First-principles data

interstitial O in a stack of monoclinic HfO2(010) between Mo(110) electrodes (6.2 Å from the electrode's outer plane at interface 1, in the monoclinic HfO2, 9.4×10¹³ per cm²) was studied in r²SCAN (remark: one site in one model; the defect moves or rebonds away from this site), where its Bader electron transfer from the defect to the electrode equals -0.76, its Bader charge on O equals -1.34 e and its shortest interatomic distance from the O atom to a bonded neighbor, Hf equals 2.060 Å. Nb at the position of one Al atom in amorphous Al₂O₃ between Ru(0001) electrodes (2.1 Å from the outermost atomic plane of the electrode at interface 1, coordinated by 3 O and 2 Ru, 10.5×10¹³ cm⁻²) was studied in LAK (remark: one site in one model), where its Bader electron transfer from the defect to the electrode equals 0.18 and its Bader charge on Nb equals 1.96 e. Within HSE, N at O's lattice site in an m-HfO₂(010) stack between TiN(001) electrodes, excess O 3.7 nm⁻² (within the monoclinic HfO₂ layer, d = 4.3 Å from the electrode's outermost plane, interface 1, 3 Hf neighbours, 9.4×10¹³ cm^-2) (remark: one site in one model) is found to have a Bader electron transfer from the defect to the electrode of -0.37, a shortest interatomic distance from the N atom to a bonded neighbor, Hf of 2.030 Å and a Bader charge on N of -1.77 e.